Computed values

* FeCo₃ (Pmm2), (001)-plane biaxial strain: -0.5%: rev-vdW-DF2 magnetization M 1.75 Bohr magnetons per atom
* HgNO₃ (R3m): r2SCAN D_calc 6.312 g/cc, avg. NN distance rNN 1.565 Å, lattice parameter a 5.249 Å, mean distance d_avg of the 9 nearest atoms from the Hg site 2.750 Å
* AlCu (P-6m2), +2% uniaxial strain along [1-100]: r2SCAN DOS within ~0.2 eV of EF 0.227 states/eV per atom, ⟨vF⟩ 8.538 10⁵ m/s, E_strained − E_unstrained 1.947 meV per atom, stress along the uniaxial loading direction (positive for tension) 2.390 GPa
* Ba₂CaTi₃O₉ (P4/mmm): rigid-ion Morse (force field) Voigt–Reuss–Hill shear modulus 89.45 GPa, Young's modulus E in the Hill approximation 227.5 GPa, c11 240.1 GPa, c12 135.5 GPa, c13 127.0 GPa, c33 237.2 GPa